In3CdBi [P21/m]
functional: SevenNet-l3i5 (machine-learned potential)
remark: doubtful: it relaxed to a cell whose proportions differ from the given one's by over 8%
formation energy: 0.01 eV/atom